Compound & Space group & Method & First-shell ⟨d⟩ at the O site [Å] \\
\hline
monoclinic Cu$_{2}$BiSbO$_{4}$ & P2$_{1}$/m, #11 & PBE+D3(BJ) & 2.082 \\
monoclinic MgHgO$_{10}$ & C2/m, #12 & PBE+D3(BJ) & 1.552 \\
monoclinic Na$_{2}$ZnO$_{2}$ & P2$_{1}$/c, #14 & DFT-PBE & 2.016 \\
monoclinic SnPO$_{3}$ & C2/m, #12 & rev-vdW-DF2 & 1.558 \\
monoclinic manganese chromite (MnCr$_{2}$O$_{4}$) & C2/m, #12 & DFT-PBEsol & 2.046 \\